Calculated properties

Within HISS, a Ga vacancy near the interface of HfO2 on GaN(0001) (3.5 Å into the GaN from interface 1, the Ga face, (0001), of GaN against HfO2, at a site bonded to 4 N, Fermi level at the VBM of GaN, against α-Ga) (remark: one site in one model; a broken-symmetry spin state; a hybrid's energy for a metal is a doubtful reference; not checked against measurements) is found to have a formation energy (q = 0) of 7.50 eV.